- Sc4Au3Al (R-3m, no. 166): DFT-r2SCAN Sc 3d PDOS per atom integrated over occupied states 1.9, barycentre of the filled part of the Sc 3d band referenced to the Fermi energy -2.28 eV, Au 5d PDOS per atom integrated over occupied states 9.5, barycentre of the filled part of the Au 5d band referenced to the Fermi energy -5.31 eV, Al 3p PDOS per atom integrated over occupied states 2.8, barycentre of the filled part of the Al 3p band referenced to the Fermi energy -2.56 eV